Calculated properties

Nb2Ir6AlSi3 in I4mm; GAM (remark: doubtful); energy of mixing from NbIr3Al2 and NbIr3Si2 in the P4/mmm structure: -11.81 meV/atom